Calculated properties

| crystal | space group | system | method | remark | result |
|---|---|---|---|---|---|
| SiH$_{3}$N(CH$_{3}$)$_{2}$···GeH$_{2}$ reactant complex on the gas-phase insertion pathway to CH$_{3}$N(CH$_{3}$)SiH$_{2}$GeH$_{3}$ | - | singlet | ωB97X-D3(BJ) | - | Si-H distance (bond that the reaction breaks) 1.47 Å; Si-H Mayer bond order (bond that the reaction breaks) 0.97; Si-Ge distance (bond that the reaction forms) 3.17 Å; Si-Ge Mayer bond order (bond that the reaction forms) 0.07; Ge-H distance (bond that the reaction forms) 3.38 Å; Ge-H Mayer bond order (bond that the reaction forms) 0.00 |
| HZO (HfZrO$_{4}$) | Pc, #7 | aluminum-gallium pair ($\mathrm{Al_{Hf}}$–$\mathrm{Ga_{Hf}}$), polar orthorhombic phase, Hf and Zr in alternate (001) planes, charge -2, atom: Ga with 6 O at 1.94 to 2.28 Å, part of the defect | HSE06 ΔSCF on r2SCAN geometries | such values missed their lab check, which had only other elements | core-level Ga 2p binding-energy shift (relative to Ga on Hf's site at charge -1) -0.19 eV |
| CuAu-type InGaAs$_{2}$ | - | vacancy-hydrogen pair ($\mathrm{Va_{In}}$–$\mathrm{H_{i}}$), In and Ga in alternate (001) planes (the real alloy is mostly random), charge -1, Cs symmetry, local vibrational mode: the highest of 3, mainly a stretch of As-H | r2SCAN | a nearby empty level may soften the modes too much | isotope shift of the harmonic wavenumber (D in place of the defect's H) -624.6 cm-1; harmonic H/D wavenumber ratio (D in place of the defect's H) 1.405 |
| Mo-site-doped 2H-MoTe$_{2}$ (P63/mmc) with an atomic ratio Nb/(Mo + Nb) of 4.17% (5.4×10²⁰ cm⁻³) | - | bulk layered crystal, periodic array of neutral dopants, at the undoped r2SCAN+rVV10 lattice, no spin-orbit coupling | HSE06 on r2SCAN+rVV10 geometries | this method missed its lab check | optical effective mass along c (undoped host with as many holes in rigid bands) 2.13 m_e; optical effective mass perpendicular to c (undoped host with as many holes in rigid bands) 0.909 m_e |
| wurtzite AlN | P63mc | Ca on Al's site next to a vacancy of N, charge +1, spin 1/2, about Cs symmetry, nucleus: Ca with 4 N at 2.19 to 2.87 Å, part of the defect, 3.11 Å from the atom with the most spin | HSE06 | the isotropic part lacks core polarization | principal ⁴³Ca hyperfine value (smallest in size) -46.4 MHz; principal ⁴³Ca hyperfine value (middle in size) -46.8 MHz; principal ⁴³Ca hyperfine value (largest in size) -67.2 MHz |
| amorphous InGaZnO4 (cooled at 3 K/ps) | - | Zn atom (bonded to 5 O and 1 H; to 4 O without the defect; 2.05 Å from the defect) at an O vacancy holding two H (charge 0; as two H on metals; the missing O was bonded to 2 In and 2 Zn; nearest metals In at 2.0 Å, Zn at 2.0 Å, Zn at 2.2 Å, In at 2.7 Å and Ga at 3.3 Å) | LAK on r2SCAN geometries | such values missed their lab check; a learned potential made the glass | quadrupole coupling C_Q of ⁶⁷Zn 27.2 MHz |
| gas-phase dissociative electron attachment e⁻ + MnCp(CO)2(CNMe) → Mn(CO)2(CNMe) + Cp⁻ | - | CNMe: methyl isocyanide | ωB97M-V//ωB97X-D3(BJ) | not checked against measurements; the double hybrid and the other functionals disagree | thermochemical threshold energy at 0 K 2.60 eV |
| OH on GaN(0001) with one in four top Ga atoms left bare and the other three H-capped | - | coverage 0.95 per nm², reacted: OH2 (with H from the surface, on Ga) | RPBE-D3//r2SCAN+rVV10 | not checked against measurements; the slab has an unscreened polarization field; other products may be lower | reactive adsorption energy from the gas (negative if exothermic) -2.87 eV |
| corundum (alumina) | - | gallium-oxygen pair ($\mathrm{Ga_{Al}}$–$\mathrm{O_{i}}$), charge +1, spin 1/2, about C1 symmetry, nucleus: Al with 6 O at 1.80 to 2.03 Å, 2.77 Å from the atom with the most spin | DD-PBE0 on HSE06 geometries | the isotropic part lacks core polarization | isotropic ²⁷Al hyperfine coupling a 1.10 MHz; axial ²⁷Al hyperfine coupling b (A∥ = a + 2b) 1.30 MHz |
| gaseous GeH2F | - | name: fluorogermyl radical | G0W0@ωB97X-D3(BJ)//ωB97X-D3(BJ) | not checked against measurements | binding energy of occupied level 1 (counted from the highest, with levels of like energy grouped) 9.4 eV; binding energy of occupied level 2 (counted from the highest, with levels of like energy grouped) 12.5 eV; binding energy of occupied level 3 (counted from the highest, with levels of like energy grouped) 13.0 eV; binding energy of occupied level 4 (counted from the highest, with levels of like energy grouped) 14.5 eV; binding energy of occupied level 5 (counted from the highest, with levels of like energy grouped) 14.9 eV; binding energy of occupied level 6 (counted from the highest, with levels of like energy grouped) 15.0 eV |
| yttrium (Y) | P6$_{3}$/mmc, #194 | cleavage along the (10-11) plane | r2SCAN | this method missed its lab check; a lower, probably false magnetic state was set aside; leaves out plastic flow and lattice trapping | Griffith mode-I fracture toughness (lowest over the crack front's directions) 0.37 MPa m^0.5; Griffith mode-I fracture toughness (highest over the crack front's directions) 0.377 MPa m^0.5 |
| hydroxylated monoclinic HfO$_{2}$(-111) with terminal and bridging OH densities of 2.3 and 2.3 nm⁻² respectively | - | band of the symmetric Hf-O stretch of OH bonded to two Hf (mixed with the antisymmetric Hf-O stretch of O bonded to four Hf; one mode per cell) at the reacting site after the step O-HfCl3* + H2O → O-HfCl2(OH)* + HCl (earlier: HfCl4 binds at O-H and loses Cl as HCl), 1.3 nm² cell | rev-vdW-DF2 | not checked against measurements; the product may have lower forms; less sure, as it couples to atoms that were held | infrared intensity (per cell, field normal to the surface) 13 km/mol |
| non-crystalline Ga-Zn oxide of metal composition Ga:Zn = 5:1 | - | Ga atom (bonded to 4 O; 3.03 Å from the defect) at interstitial H (charge +1; as a hydroxyl; nearest metals Ga at 2.4 Å, Ga at 2.5 Å, Ga at 2.9 Å, Ga at 3.0 Å and Ga at 3.0 Å) | HSE06 on r2SCAN geometries | such values missed their lab check; a learned potential made the glass | quadrupole coupling C_Q of ⁷¹Ga -25.8 MHz |
| diamond cubic silicon | - | zinc-chromium pair ($\mathrm{Zn_{Si}}$–$\mathrm{Cr_{i}}$), charge +1, spin 3/2, about C3v symmetry, nucleus: Si with 4 Si at 2.34 to 2.35 Å, 4.9 Å from the atom with the most spin, mean of 3 alike | DD-PBE0 on HSE06 geometries | may be spin-contaminated; the isotropic part lacks core polarization | isotropic ²⁹Si hyperfine coupling a -7.08 MHz; axial ²⁹Si hyperfine coupling b (A∥ = a + 2b) -0.39 MHz |
| cubic diamond (carbon) | - | iridium substitutional ($\mathrm{Ir_{C}}$), charge 0, spin 1/2, about C3v symmetry, nucleus: C with 4 C at 1.52 to 1.55 Å, 4.01 Å from the atom with the most spin, mean of 3 alike | HSE06 | - | principal ¹³C hyperfine value (smallest in size) 14.1 MHz; principal ¹³C hyperfine value (middle in size) 14.3 MHz; principal ¹³C hyperfine value (largest in size) 18.5 MHz; core-polarization part of the isotropic ¹³C hyperfine coupling -1.10 MHz |
| baddeleyite (zirconia) | - | chromium substitutional on zirconium ($\mathrm{Cr_{Zr}}$), charge +1, spin 1/2, about C1 symmetry, nucleus: O with 1 Cr at 1.84 Å and 2 Zr at 2.11 to 2.13 Å, 1.84 Å from the atom with the most spin | HSE06 | - | principal ¹⁷O hyperfine value (smallest in size) 4.52 MHz; principal ¹⁷O hyperfine value (middle in size) -7.98 MHz; principal ¹⁷O hyperfine value (largest in size) 15.7 MHz; core-polarization part of the isotropic ¹⁷O hyperfine coupling -3.30 MHz |